DFT results

With hybrid DFT (HSE06), we obtain for the Cd_Al defect in wurtzite AlN (space group P63mc) (charge +1, spin 1, about C1 symmetry, nucleus: Al with 4 N at 1.87 to 1.89 Å, 1.89 Å from the atom with the most spin, the lower in isotropic coupling's size of 2 such) (remark: the isotropic part lacks core polarization) a ²⁷Al principal hyperfine constant Aii (smallest in magnitude) of -10.4 MHz, a principal ²⁷Al hyperfine coupling of second-largest magnitude of -11.2 MHz and an aluminum-27 A-tensor principal value with the largest magnitude of -11.3 MHz.
Calculations on the Cr_Al defect in corundum (Al2O3) (charge +1, spin 1, about C1 symmetry, nucleus: Al with 6 O at 1.83 to 2.01 Å, 2.83 Å from the atom with the most spin, mean of 2 alike) with hybrid DFT (HSE06) (remark: the isotropic part lacks core polarization) yield a ²⁷Al principal hyperfine constant Aii (smallest in magnitude) of 3.53 MHz, a principal ²⁷Al hyperfine coupling of second-largest magnitude of 3.57 MHz and an aluminum-27 A-tensor principal value with the largest magnitude of 6.53 MHz.